{"formula": "TaI2Cl3", "sg": "P-1", "case": "Mo on Ta's site, in equilibrium with the phases into which the crystal would decompose", "xc": "r2SCAN+rVV10 with HSE06 band edges", "E_form at the VBM (q = +1) [eV]": 1.47, "E_form at the VBM (q = 0) [eV]": 1.96, "E_form at the VBM (q = -1) [eV]": 3.52, "E_form at the VBM (q = -2) [eV]": 6.17}
{"formula": "PbTi3O7", "sg": "P21/m", "case": "antisite Ti on the Pb sublattice (Ti_Pb), in the growth regime where the defect forms most readily", "xc": "r2SCAN with HSE06 band edges", "remark": "further charges may be stable", "E_form at the VBM (q = +2) [eV]": -3.18, "E_form at the VBM (q = +1) [eV]": -0.32}
{"formula": "spinel ZnSc2O4", "case": "Mg dopant on a Sc site (Mg_Sc), in the growth regime where the defect forms most readily", "xc": "r2SCAN with HSE06 band edges", "remark": "further charges may be stable", "E_form at the VBM (q = +1) [eV]": 1.93, "E_form at the VBM (q = 0) [eV]": 1.65, "E_form at the VBM (q = -1) [eV]": 2.41}
{"formula": "CrVO4-type indium(III) phosphate", "sg": "Cmcm", "case": "C dopant on an O site (C_O), at (0, 0.25, 0.06), Wyckoff 8f, defect E_form minimized over allowed chemical potentials", "xc": "r2SCAN with HSE06 band edges", "E_form at the VBM (q = +2) [eV]": -0.28, "E_form at the VBM (q = +1) [eV]": 1.35, "E_form at the VBM (q = -1) [eV]": 7.71, "E_form at the VBM (q = -2) [eV]": 11.83}
{"formula": "wurtzite aluminum antimonide", "sg": "P63mc", "case": "Be dopant on an Al site (Be_Al), in the growth regime where the defect forms most readily", "xc": "r2SCAN+rVV10 with HSE06 band edges", "E_form at the VBM (q = 0) [eV]": 0.73, "E_form at the VBM (q = -1) [eV]": 0.79}
{"formula": "cuspidine-type Pr4Ga2O9", "case": "Si dopant on a Ga site (Si_Ga), lattice site 4e (0.28, 0.69, 0.87), growth environment where the defect forms most readily", "xc": "r2SCAN with HSE06 band edges", "E_form at the VBM (q = +1) [eV]": -3.54}
{"formula": "ordered Mg0.25Hg0.75Se", "sg": "P-43m", "case": "H interstitial defect (H_i), in the growth regime where the defect forms most readily", "xc": "r2SCAN+rVV10 with HSE06 band edges", "E_form at the VBM (q = +1) [eV]": 0.45, "E_form at the VBM (q = 0) [eV]": 1.21}
{"formula": "CaZrGeO5", "sg": "P-1", "case": "H interstitial defect (H_i), in the growth regime where the defect forms most readily", "xc": "r2SCAN with HSE06 band edges", "E_form at the VBM (q = +1) [eV]": -2.72, "E_form at the VBM (q = -1) [eV]": 5.92}
{"formula": "Na4HgP2", "sg": "R-3m", "case": "antisite P on the Hg sublattice (P_Hg), in the growth regime where the defect forms most readily", "xc": "r2SCAN+rVV10 with HSE06 band edges", "E_form at the VBM (q = +1) [eV]": 0.40, "E_form at the VBM (q = 0) [eV]": 0.85, "E_form at the VBM (q = -1) [eV]": 2.27}
{"formula": "NaCa2Si3O8(OH)", "sg": "P-1", "case": "interstitial Si (Si_i), in the growth regime where the defect forms most readily", "xc": "r2SCAN with HSE06 band edges", "E_form at the VBM (q = -2) [eV]": 21.16}
{"formula": "hafnon (hafnium orthosilicate)", "case": "Cl dopant on an O site (Cl_O), in the growth regime where the defect forms most readily", "xc": "r2SCAN with HSE06 band edges", "E_form at the VBM (q = +1) [eV]": -1.11, "E_form at the VBM (q = 0) [eV]": 4.20, "E_form at the VBM (q = -1) [eV]": 8.96}
{"formula": "RhSF", "sg": "P3m1", "case": "O on F's site, in the growth that favours it most", "xc": "r2SCAN+rVV10 with HSE06 band edges", "E_form at the VBM (q = 0) [eV]": 1.25, "E_form at the VBM (q = -1) [eV]": 2.11}
{"formula": "BaZrF6 (barium hexafluorozirconate)", "sg": "Cmme", "case": "interstitial Ba (Ba_i), in the growth regime where the defect forms most readily", "xc": "r2SCAN with HSE06 band edges", "remark": "further charges may be stable", "E_form at the VBM (q = +2) [eV]": -8.92, "E_form at the VBM (q = +1) [eV]": -1.63, "E_form at the VBM (q = 0) [eV]": 6.04}
{"formula": "Mg3SeS2", "sg": "Immm", "case": "H interstitial defect (H_i), in the growth regime where the defect forms most readily", "xc": "r2SCAN with HSE06 band edges", "E_form at the VBM (q = +1) [eV]": 0.50, "E_form at the VBM (q = -1) [eV]": 5.48}
{"formula": "Sn3O4 (tritin tetroxide)", "sg": "P21/c", "case": "H interstitial defect (H_i), in the growth regime where the defect forms most readily", "xc": "r2SCAN+rVV10 with HSE06 band edges", "E_form at the VBM (q = +1) [eV]": -0.33, "E_form at the VBM (q = -1) [eV]": 3.69}
{"formula": "YBi(PO4)2", "sg": "I-4m2", "case": "antisite Y on the Bi sublattice (Y_Bi), in the growth regime where the defect forms most readily", "xc": "r2SCAN with HSE06 band edges", "remark": "further charges may be stable; Its formation energy is below zero at every Fermi level, so either the crystal takes up this defect in bulk, or a competing phase that would limit it isn't listed", "E_form at the VBM (q = 0) [eV]": -0.16}
{"formula": "Ca3Ti2O7", "sg": "Cmc21", "case": "interstitial Ti (Ti_i), in the growth regime where the defect forms most readily", "xc": "r2SCAN with HSE06 band edges", "remark": "further charges may be stable", "E_form at the VBM (q = +4) [eV]": -12.72, "E_form at the VBM (q = +3) [eV]": -8.82}
{"formula": "Mg3BiN", "sg": "Pm-3m", "case": "N on Bi's site, in the growth that favours it most", "xc": "r2SCAN with HSE06 band edges", "E_form at the VBM (q = +2) [eV]": 2.32, "E_form at the VBM (q = +1) [eV]": 2.69, "E_form at the VBM (q = 0) [eV]": 2.79, "E_form at the VBM (q = -1) [eV]": 4.40, "E_form at the VBM (q = -2) [eV]": 6.28}
{"formula": "Mg3BN3 (magnesium boron nitride)", "sg": "P4/mmm", "case": "H interstitial defect (H_i), in the growth regime where the defect forms most readily", "xc": "r2SCAN with HSE06 band edges", "remark": "further charges may be stable", "E_form at the VBM (q = +1) [eV]": -0.22, "E_form at the VBM (q = -1) [eV]": 1.77}
{"formula": "Na2Se3 (sodium triselenide)", "sg": "Pnma", "case": "Na vacancy (V_Na), in the growth regime where the defect forms most readily", "xc": "r2SCAN with HSE06 band edges", "remark": "further charges may be stable", "E_form at the VBM (q = 0) [eV]": 0.65, "E_form at the VBM (q = -1) [eV]": 1.06}
{"formula": "ordered Cd0.25Zn0.75Te", "sg": "P-43m", "case": "Cd vacancy (V_Cd), in the growth regime where the defect forms most readily", "xc": "r2SCAN+rVV10 with HSE06 band edges", "E_form at the VBM (q = -2) [eV]": 2.57}
{"formula": "Rb2AgNbS4", "sg": "Fddd", "case": "N dopant on a S site (N_S), in the growth regime where the defect forms most readily", "xc": "r2SCAN+rVV10 with HSE06 band edges", "remark": "further charges may be stable", "E_form at the VBM (q = 0) [eV]": 3.33, "E_form at the VBM (q = -1) [eV]": 4.64}
{"formula": "rutile germania", "case": "Si dopant on a Ge site (Si_Ge), in the growth regime where the defect forms most readily", "xc": "r2SCAN with HSE06 band edges", "E_form at the VBM (q = +1) [eV]": 0.40, "E_form at the VBM (q = 0) [eV]": 0.61}
{"formula": "Ga2SbSe4", "sg": "P4/nnc", "case": "H interstitial defect (H_i), in the growth regime where the defect forms most readily", "xc": "r2SCAN+rVV10 with HSE06 band edges", "E_form at the VBM (q = +1) [eV]": 0.43, "E_form at the VBM (q = 0) [eV]": 1.51, "E_form at the VBM (q = -1) [eV]": 3.22}